Task: estimate the DFT (r2SCAN) result for Mg2Ag6Ga (P42/mnm).
Answer: average volume of magnesium atoms by Bader partitioning 6.0 Å3, average volume of silver atoms by Bader partitioning 21.0 Å3 and average volume of gallium atoms by Bader partitioning 16.9 Å3

Task: estimate the DFT (r2SCAN) result for Ba$_{3}$CaGe$_{2}$O$_{6}$ (No. 164).
Answer: average volume of barium atoms by Bader partitioning 24.6 Å3, average volume of calcium atoms by Bader partitioning 10.8 Å3, average volume of germanium atoms by Bader partitioning 20.2 Å3 and average volume of oxygen atoms by Bader partitioning 14.7 Å3

Q: What does DFT (r2SCAN) give for BaIr$_{2}$In$_{3}$ (No. 63)?
A: The volume-normalized absorption cross section of a small nanosphere in water (400–700 nm) is 23 μm²/μm³ and the volume-normalized absorption cross section of a small nanosphere in water (700–1350 nm) is 7.9 μm²/μm³.

Task: estimate the DFT (r2SCAN) result for RuIrCu (P4/nmm).
Answer: imaginary part of the dielectric constant due to interband transitions at 0.5 eV 129, imaginary part of the dielectric constant due to interband transitions at 0.75 eV 88, imaginary part of the dielectric constant due to interband transitions at 1 eV 66, imaginary part of the dielectric constant due to interband transitions at 1.25 eV 63, imaginary part of the dielectric constant due to interband transitions at 1.5 eV 55 and imaginary part of the dielectric constant due to interband transitions at 2 eV 40

Q: What does r2SCAN+rVV10 give for C$_{7}$H$_{7}$NO$_{5}$S (No. 2)?
A: The effective mass of holes at 11° to the a-axis is 2.0 m0 and the hole effective mass at 13° from the normal to the ac plane is 20 m0.

Task: estimate the hybrid DFT (HSE06) result for Ba2IrNbO6 (#225).
Answer: calculated E$_{gap}$ 2.96 eV

Task: estimate the DFT (r2SCAN) result for LiCeF$_{5}$ (No. 88).
Answer: mean Bader charge on lithium atoms 0.92 e, mean Bader charge on cerium atoms 2.71 e and mean Bader charge on fluorine atoms -0.73 e

Task: estimate the DFT (r2SCAN) result for Zr$_{5}$AgSn$_{3}$ (No. 193).
Answer: ρ × λ (worst axis) 52.3 ×10⁻¹⁶ Ω m²